DFT results

formula & symmetry & case & functional & computed E_gap [eV] & expt. \\
\hline
ScY2Cs6As3Se3 & P-62m & - & DFT-LDA & 0.00 & - \\
hafnium titanium sulfide HfTiS4 & C2/c & atomically thin sheet, thickness of 2 layers & r2SCAN+D3(BJ) & 0.78 & - \\
niobium vanadium phosphide NbVP2 & Imm2 & (010) surface, thickness t = 4.9 Å & DFT (PBE) & 0.00 & - \\
Co-Ni-Cu compound CoNi2Cu & P4mm & (110) surface, thickness t = 7.1 Å & DFT (PBE) & 0.00 & - \\
Y4P3S & Pm-3m & - & DFT (PBE) & 0.00 & - \\
SiGe & P3m1 & (11-20) surface, 4.0 Å film, hydrogen-capped & DFT (PBE) & 2.09 & Si0.5Ge0.5 (alloy, amorphous): optical gap = 1.43 eV (film, hydrogenated a-Si,Ge:H, about 50 at.% Ge, magnetron sputtered, Tauc plot) \\
TiAl2 & Cmmm & (100) surface, 9.8 Å film & DFT (PBEsol) & 0.00 & - \\
tantalum vanadium fluoride TaVF & Cm & - & DFT-LDA & 0.00 & - \\
La2OSeS & Pmn21 & - & LAK & 2.53 & - \\
Ba2S3 & I41md & (110) surface, 8.3 Å film & DFT (PBEsol) & 2.10 & - \\
Au-Mg compound AuMg & - & (110)-oriented film, ca. 9 Å thick & DFT (PBE) & 0.00 & - \\
Ge5Si3C2 & Cm & (010) surface, 5.5 Å film & DFT (PBE) & 0.00 & - \\